{"compound": "cubic LiMgPtSi", "space_group": "#216", "method": "r2SCAN", "formation energy per atom [eV atom⁻¹]": -0.67}
{"compound": "Yb2Pd2In", "space_group": "P4/mbm", "method": "PBEsol, at 300 K with vibrations", "vibrationally corrected PBEsol equilibrium volume at room temperature [A^3/atom]": 21.47}
{"compound": "K3Ca2SbO6", "space_group": "C2/m", "method": "r2SCAN", "theoretical density [g/cm3]": 3.80, "decomposition energy ΔEd (compound minus competing phases) [meV/atom]": -31, "cohesive energy [eV atom⁻¹]": 4.46}
{"compound": "trigonal InGaS₃", "space_group": "#156", "method": "r²SCAN+rVV10", "CBM effective mass [m_0]": 0.22}
{"compound": "cubic LiPtAl", "space_group": "#216", "method": "r2SCAN", "theoretical density [g/cm3]": 7.62, "cohesive energy [eV atom⁻¹]": 4.27, "total density of states (TDOS) at EF [per eV per atom]": 0.321}
{"compound": "orthorhombic ThZrCo₂Ge₄", "space_group": "#71", "method": "r2SCAN", "average volume per atom [A^3/atom]": 17.0}
{"compound": "tetragonal Li₂PtSi", "space_group": "#131", "method": "r2SCAN", "formation energy per atom [eV atom⁻¹]": -0.72}
{"compound": "rhombohedral Li₄H", "space_group": "#166", "method": "PBEsol", "logarithmic average phonon frequency ω_log [meV]": 21.9, "defect-free London length λL [nm]": 47, "clean-limit coherence length [nm]": 256, "relative width of the superconducting gap distribution on the Fermi surface [%]": 97, "λ⟨ω²⟩ [meV²]": 865}